Sr2Co2O5 (P4/mmm), N substituting for O (site 2 of 2), 10% N
functional: PBEsol
lattice constant a: 5.425 Å
lattice parameter c: 3.660 Å
mean distance between the dopant and its 2 nearest neighbours: 1.761 Å
relative change in volume per atom: 0.225 %